A Hf-on-Nb substitution (14-fold site) in trigonal ordered Ta₀.₅Nb₀.₅W₁.₇₅Mo₀.₂₅ in P3m1 (site fraction 1/6) was studied in GAM, where its DOS within ~0.4 eV of EF equals 0.576 states/eV per atom.
Within DFT (r2SCAN), Si substituting for Ge in La4GeAs2 in I-42d (1 in 4) is found to have a DOS within ~0.4 eV of EF of 0.804 states/eV per atom.
Within DFT-PBEsol, Fe5Ni6Cu in Cmmm is found to have a DOS within ~0.4 eV of EF of 0.860 states/eV per atom, a spin polarization P close to the Fermi level of -37.68 %, a Voigt–Reuss–Hill shear modulus of 98.49 GPa, an isotropic Young's modulus in the Voigt–Reuss–Hill (VRH) scheme of 255.2 GPa, a highest spin magnetic moment among all atomic sites of 2.636 Bohr magnetons and a Poisson's ratio νH in the Hill approximation of 0.296.
A neutral Ni-on-La antisite in tetragonal Ge3 La2 Mg1 Ni4 in P4̄m2 (30-atom simulation cell) was studied in BEEF-vdW, where its DOS within ~0.4 eV of EF equals 0.703 states/eV per atom.
A neutral In vacancy (site 2 of 3) in In3Ga3N4As2 in P3m1 (36-atom cell) was studied in HSE12s, where its DOS within ~0.4 eV of EF equals 0.088 states/eV per atom.
A Ca-on-Sr substitution (site 2 of 2) in rhombohedral Cu1 Si1 Sr2 in R3m (site fraction 1/26) was studied in mTASK, where its DOS within ~0.4 eV of EF equals 0.425 states/eV per atom.
monoclinic Mo3 S1 Se6 Te1 V1 in Pm was studied in rev-vdW-DF2, where its DOS within ~0.4 eV of EF equals 0.393 states/eV per atom and its enthalpy of mixing ΔH_mix from the Pm end members Mo₃VS₂Se₆ and Mo₃VTe₂Se₆ equals -5.755 meV per atom.
A neutral Cu vacancy in tetragonal Cu1 Pt2 Y1 in P4/mmm (32-atom simulation cell) was studied in SG4, where its DOS within ~0.4 eV of EF equals 0.198 states/eV per atom.